Simulation summary

1. Gd3Si5 on a SiGe(100) substrate: r2SCAN interface energy 0.70 J/m²
2. ScGa on a GaAs(100) substrate: r²SCAN with HSE06 band edges (remark: this method failed its lab check) electron barrier 0.37 eV, hole barrier 0.85 eV
3. NiGe(001)/Ge(001) interface with Mo substituted for Ni, at a coverage of 1.03 × 10¹⁴ atoms cm⁻²: r2SCAN (remark: the Fermi level reaches a band edge; an idealized interface; this method failed its lab check) shift of the electron barrier (doped less clean) -0.03 eV
4. AlAs1−xSbx (x = 0.6875)/InxGa1−xSb (x = 0.125) interface grown on GaSb(001): HSE06 with spin–orbit coupling electron barrier from the first layer into the second -0.335 eV, hole barrier from the first layer into the second -0.580 eV, calculated first layer's gap 1.368 eV, calculated second layer's gap 0.453 eV
5. ScPd2Ga on a Ga2AsP(001) substrate: r2SCAN interface energy 0.75 J/m²
6. a-Ge0.6Sc0.4O1.8/GaN interface: r²SCAN with hybrid band edges (remark: a learned potential made the glass; this method failed a lab check: barrier for electrons) electron barrier 1.558 eV
7. Pt_Co at the B-type CoSi2(111)/Si(111) interface, at a coverage of 1.95 × 10¹⁴ atoms cm⁻²: r2SCAN (remark: the contact is strongly strained; an idealized interface; this method failed its lab check) segregation energy (from the interior of CoSi2) 0.47 eV
8. P63/mmc Re(0001) on Pnma YScO3(110): r²SCAN+rVV10 shortest distance across 1.97 Å, interface dipole 2.64 eV
9. TiN(001) coating on LiTaO3(11−20): r²SCAN+rVV10 spacing 1.91 Å
10. Ta3Cr gate on a-ZrO2: r2SCAN (remark: a learned potential made the glass) work function of the parted electrode 3.983 eV, unrelaxed work of separation 3.498 J/m²
11. CoZn gate on a-HfSiO4: r2SCAN (remark: a learned potential made the glass; this method failed a lab check: effective work function on HfO₂) effective work function 4.162 eV
12. amorphous Ti0.8Sc0.2O1.9 on InAs: r²SCAN with hybrid band edges (remark: a learned potential made the glass; this method failed its lab check) electron barrier 2.13 eV, hole barrier 2.405 eV
13. crystalline Re3Zn gate on a-Al2O3: r2SCAN (remark: a learned potential made the glass; this method failed its lab check) effective work function 4.759 eV
14. tetragonal HfO2(001) (distorted by relaxation) on cubic ZrN(100): r²SCAN+rVV10 (remark: an idealized interface; this method failed its lab check) inverse interface capacitance with frozen ions 0.2 m²/F, added equivalent oxide thickness with frozen ions 0.1 Å
15. GeI2/GaS bilayer: r²SCAN+rVV10 binding energy 11.22 meV/Å², spacing 3.605 Å, interface dipole -0.024 eV
16. a-Tm0.7Sr0.3O1.35/GaN interface: r2SCAN (remark: a learned potential made the glass) insulator density 7.298 g/cm³, insulator's optical permittivity 3.505